BaAu (Pnma), (100) surface, ending in Ba over Au by r2SCAN → outward displacement of the outermost Ba atoms relative to the slab centre -0.09 Å
Mg3PdAu2Ga3 (P-62m), (11-20) surface, ending in Ga over 2 Mg by r2SCAN → workfunction 3.87 eV
triclinic Ba1 O7 P2 Zn1 (P-1, triclinic), neutral missing barium atom, Ba-rich chemical potentials by r2SCAN → unrelaxed defect formation energy 12.60 eV, net magnetic moment change Δμ 2 μB
trigonal Au4 Ba3 Sr2 Zn2 (P-3m1, trigonal) by r2SCAN+rVV10 → E_exf 40.2 meV/Å^2, energy cost per atom of exfoliating a layer 67 meV per atom, density of states D(EF) of the free-standing layer 0.84 per eV per atom, work function of the layer 2.83 eV, monolayer thickness t (top to bottom atomic plane) 16.07 Å